Computed values

| Formula | Symmetry | System | Functional | Remark | Result |
|---|---|---|---|---|---|
| Pt5PdCo5Ni | Cm | - | GGA-PBEsol | - | density of states N(E) averaged over approximately EF ± 0.4 eV 1.209 states/eV per atom; electron spin polarization in an energy window around EF -53.08 %; largest on-site spin moment 1.895 μB |
| HfTi₃N₄ | I4/mmm, No. 139 | substitutional B impurity at the N site (next to 1 Hf and 5 Ti), 1 in 16 | OFR2 | - | density of states N(E) averaged over approximately EF ± 0.4 eV 0.401 states/eV per atom |
| Pt₅Pd₂Zn | Pbam, No. 55 | - | r²SCAN | - | density of states N(E) averaged over approximately EF ± 0.4 eV 1.042 states/eV per atom |
| V₆SnGe | Pm3̄, No. 200 | substitutional Sb impurity at the Sn site, 1 in 4 | rMGGAC | - | density of states N(E) averaged over approximately EF ± 0.4 eV 1.189 states/eV per atom |
| CaAu₁₀Ag₂ | P1̄, No. 2 | neutral native Ag interstitial, 26-atom cell | SOGGA11 | - | density of states N(E) averaged over approximately EF ± 0.4 eV 0.283 states/eV per atom |
| Ag | - | substitutional In impurity, 1 in 27 | HSE | doubtful | density of states N(E) averaged over approximately EF ± 0.4 eV 0.288 states/eV per atom |
| BaCaPd₁₀ | Pmmm, No. 47 | neutral native Ba interstitial, 24-atom cell | GGA-PBEsol | - | density of states N(E) averaged over approximately EF ± 0.4 eV 0.772 states/eV per atom |
| MnCo4In | F-43m | - | rMS-RPBEl | - | density of states N(E) averaged over approximately EF ± 0.4 eV 0.918 states/eV per atom; electron spin polarization in an energy window around EF -55.74 %; largest on-site spin moment 3.725 μB |
| La₃Co₂Sn₇ | P2/m, No. 10 | - | r²SCAN | - | density of states N(E) averaged over approximately EF ± 0.4 eV 0.607 states/eV per atom |
| Au₃Cu₇Ga₄ | P1̄, No. 2 | - | GGA-PBEsol | - | density of states N(E) averaged over approximately EF ± 0.4 eV 0.296 states/eV per atom |
| AgCuAl₆ | Fm3̄m, No. 225 | neutral O interstitial, 32-atom cell | LDA+U | - | density of states N(E) averaged over approximately EF ± 0.4 eV 0.351 states/eV per atom |
| BaCu₂In | R3̄m, No. 166 | substitutional Sn impurity at the In site, 1 in 8 | HSE | - | density of states N(E) averaged over approximately EF ± 0.4 eV 0.419 states/eV per atom |
| ScRhAu₂ | P4/mmm, No. 123 | substitutional Zr impurity at the Sc site, 1 in 8 | r²SCAN+SOC | - | density of states N(E) averaged over approximately EF ± 0.4 eV 0.233 states/eV per atom |
| La4RuGa2 | P1 | neutral Ru-on-La antisite (site 4 of 8), 28-atom cell | HSE | doubtful: a reported test of magnetic order or of stability may not show what is said of it | density of states N(E) averaged over approximately EF ± 0.4 eV 0.636 states/eV per atom |
| Ru₃CoAgAl₅ | Cm, No. 8 | neutral Al vacancy (next to 2 Ag, 4 Al, 1 Co and 3 Ru), 30-atom cell | r²SCAN+rVV10 | - | density of states N(E) averaged over approximately EF ± 0.4 eV 0.395 states/eV per atom; electron spin polarization in an energy window around EF -19.18 %; net spin magnetic moment per cell 8.104 μB; largest on-site spin moment 2.258 μB |
| TiTaCo₂Al₄ | P4mm, No. 99 | substitutional Zn impurity at the Al site (next to 4 Co and 4 Ti), 12.5% Zn | GGA-PBEsol | - | density of states N(E) averaged over approximately EF ± 0.4 eV 0.708 states/eV per atom |
| Ti3CN2 | P21/m | - | r²SCAN | - | density of states N(E) averaged over approximately EF ± 0.4 eV 0.350 states/eV per atom |
| Sr₄Zn | I4/mmm, No. 139 | - | HSE | - | density of states N(E) averaged over approximately EF ± 0.4 eV 0.913 states/eV per atom |
| Ni₃Si | Pm3̄m, No. 221 | substitutional As impurity at the Ni site, 1 in 24 | r²SCAN | - | density of states N(E) averaged over approximately EF ± 0.4 eV 0.569 states/eV per atom |
| BaBi₄O₆Br₂ | I4/mmm, No. 139 | neutral native O interstitial, 26-atom cell | DFT-LDA | - | density of states N(E) averaged over approximately EF ± 0.4 eV 0.183 states/eV per atom |
| ScHfN | P3m1, No. 156 | - | r²SCAN+SOC | - | density of states N(E) averaged over approximately EF ± 0.4 eV 0.661 states/eV per atom |
| Pd₃Al | P4/mbm, No. 127 | - | DFT-LDA | - | density of states N(E) averaged over approximately EF ± 0.4 eV 0.582 states/eV per atom |
| NbTa₂NiAl₈ | Fmmm, No. 69 | - | SOGGA | - | density of states N(E) averaged over approximately EF ± 0.4 eV 0.497 states/eV per atom |
| NiAs-type AlP | P6₃/mmc, No. 194 | - | HSEsol | - | density of states N(E) averaged over approximately EF ± 0.4 eV 0.107 states/eV per atom |